Si2 Ta1 in No. 180, freestanding [0001]-oriented nanowire, 0.87 nm in diameter,, 27 atoms per unit cell, composition Ta9Si18; PBEsol on rescaled r2SCAN geometries (remark: partly reconstructed from the ideal cut); DOS at E_F: 0.521 states/(eV atom)
CoSi in P213, randomly placed interstitial O atoms, 6.2 per 100 lattice sites, begun with parallel moments; PBEsol; DOS at E_F: 0.34 states/(eV atom)
amorphous solid Ta30Si45C25, melt-and-quench method; r2SCAN on PBEsol geometries (remark: some light atoms bonded to each other; not fully relaxed; a learned potential made the glass); DOS at E_F: 0.33 states/(eV atom)
Pd1 Si1 in No. 62, freestanding [010]-oriented nanowire, 0.47 nm in diameter,, 4 atoms per unit cell, composition Pd2Si2; PBEsol + non-self-consistent spin-orbit coupling on rescaled r2SCAN geometries; smearing-broadened DOS(E_F) for an in-gap Fermi level: 0.0801 states/(eV atom)
N1 Ti1 in No. 225, boron atoms randomly occupying nitrogen lattice sites, defect-to-lattice-site ratio 12.0:100, corresponding to 24% of the nitrogen positions; r2SCAN on PBEsol geometries; DOS at E_F: 0.34 states/(eV atom)
Al3Sc in Pm-3m, randomly placed Rh atoms on Al sites, 2.9 per 100 lattice sites, or 4% of the Al sites; PBEsol; DOS at E_F: 0.36 states/(eV atom)
amorphous solid Ni60Al15O25, MQ structure, ferromagnetic initial magnetization; r2SCAN on PBEsol geometries (remark: its elements have begun to separate, so it may depend on the cell's size; this functional tends to overestimate metals' moments; a learned potential made the glass); DOS at E_F: 0.62 states/(eV atom)
Nb in No. 229, freestanding 1.17-nm-thick (110)-oriented thin film, 5 layers of atoms, upper face decorated with ordered nitrogen adatoms at an areal density of 6.4 nm⁻²; PBEsol on rescaled r2SCAN geometries (remark: functionals differ widely on its moments); N(E_F) per atom of the conductor: 1.19 states/(eV atom)
Al3Ir in P63/mmc, free-standing 0.43 nm diameter [2-1-10] nanowire, 4 atoms per repeat, as Al3Ir; RPBE on rescaled r2SCAN geometries (remark: run without spin, though it may be magnetic); DOS at E_F: 0.766 states/(eV atom)
amorphous Ti30W45N25, melt-quenched; r2SCAN on PBEsol geometries (remark: its elements have begun to separate, so it may depend on the cell's size; a learned potential made the glass); DOS at E_F: 0.55 states/(eV atom)
Cu in No. 225, gallium atoms randomly occupying copper lattice sites, 12.0 defects per 100 lattice sites; LDA on PBEsol geometries; DOS at E_F: 0.29 states/(eV atom)
Os1 Si1 in No. 221, freestanding 3.09-nm-thick (100)-oriented thin film, 21-atomic-layer slab with two Si-terminated surfaces; RPBE on rescaled r2SCAN geometries (remark: functionals differ widely on its moments); DOS at E_F: 0.307 states/(eV atom)